First-principles data

RaSnO3 in P6_3/mmc by r2SCAN+rVV10 => magnetization M 0.00 Bohr magnetons per atom
BaAgZnAlTe4 in I-4 by r2SCAN+rVV10 => K0 38 GPa
MnFe3N4 in P-4m2 by DFT-r2SCAN => K0 163 GPa
Yb2Mo3O12 in P-42_1m by DFT-r2SCAN => K0 69 GPa